At the r²SCAN+SOC level, CdMoPoO6 [P-421m] shows a magnitude of the valence-band spin splitting of 0.00 meV, a conduction-band spin splitting of 39 meV and a conduction-band spin-splitting constant α of 0.41 eV Å.